## fluorite-type CoSi2 in Fm-3m, cubic, (111) slab, 6.2-Å-thick slab
PBEsol results
WF: 5.15 eV
lab value: CoSi2 (Fm-3m): work function = 4.62 eV (polycrystal)

## ZrNiSi2 in Pmn21, orthorhombic
PET-OMat-S (machine-learned potential) results
atomic volume: 14.5 Å^3/atom

## WSSe in P-3m1, trigonal, neutral v_W defect, supercell size: 24 atoms, reference: pure elements
r²SCAN results
remark: doubtful: it includes the strain energy of another functional's geometry
defect formation energy: 5.41 eV

## wurtzite GaN in P63mc
PBEsol results
ε(0): 10.5
lab value: static permittivity = 9 (300 K)

## Ti5CoIn2N2 in I4/mmm, tetragonal
PBEsol results
remark: not the ground state
calculated density: 6.726 g/cm^3
average nearest-neighbor distance: 2.189 Å
lattice parameter a: 5.858 Å
lattice parameter c: 7.998 Å
average distance d_avg from Ti to the 2 nearest atoms: 2.073 Å
average distance d_avg from Co to the 2 nearest atoms: 1.923 Å

## Sn3GeO8 in Cmmm, orthorhombic, In_Sn defect (site 2 of 2), 1 in every 6 substituted
r²SCAN results
remark: doubtful: it includes the strain energy of another functional's geometry
ΔE_sub: 2.41 eV

## PdNiGaAl in P4mm, (110) surface, 6.2 Å film
PBEsol results
average nearest-neighbor distance: 2.483 Å
film thickness (nucleus to nucleus): 4.520 Å
min. internuclear distance: 2.374 Å

## InB3P2Sb2 in R3m, rhombohedral, (11-20) slab, 5.6-Å-thick slab
PBE results
surface energy: 0.67 J m⁻²

## chalcopyrite CuInS2 in I-42d, (110) surface, 5.9 Å film
PBEsol results
remark: doubtful: it includes the strain energy of another functional's geometry
surface energy: 0.49 J m⁻²

## SnGeTe2 in Cm, monoclinic
PBE results
remark: doubtful: it includes the strain energy of another functional's geometry
E_f: -0.17 eV per atom

## GeTiO3, Li substituting for Ge in a sheet, 1 in 6
SCAN results
total magnetization of the cell: 1 μB
largest local magnetic moment (spin contribution): 0.326 μB

## BaSrZn2O2S2 in Amm2, orthorhombic, (010) slab, 5.8-Å-thick slab
HSEsol results
calculated direct band gap: 3.171 eV

## CaCdBiF in P4/nmm, tetragonal, Te_Bi defect, 1 in every 8 substituted
r2SCAN+D4+SOC results
electronic DOS in a window of about ±0.4 eV centered on the Fermi energy: 0.129 states/eV per atom

## RhTaO4 in I41md, tetragonal, (110) slab, 4.7-Å-thick slab
PBEsol results
E_vac − E_CBM: 6.25 eV

## Ga3AlO6 in Cm, monoclinic, neutral v_O defect (site 6 of 6), periodic cell with 30 atoms
PBEsol results
average outward relaxation of the first-neighbor shell around the defect: -0.035 Å
largest atomic shift in the host crystal: 0.404 Å

## NbWS2Se2, neutral v_Se defect (next to 2 Nb and 1 W) in a sheet, periodic cell with 36 atoms
r²SCAN results
remark: doubtful
WF: 5.72 eV